Formula & Functional & Interface distance d$_{int}$ [Å] \\
\hline
Pd(001) on top of KTaO$_3$(110) (cubic perovskite structure) & r2SCAN+rVV10 & 1.76 \\
Zn(0001) on top of GaN(10−10) (wurtzite structure) & r2SCAN+rVV10 & 2.31 \\
Al(111) on top of SnO(001) (litharge structure) & r2SCAN+rVV10 & 2.74 \\
Ru(0001) on GaPO4(01−12) (berlinite structure) & r2SCAN+rVV10 & 2.04 \\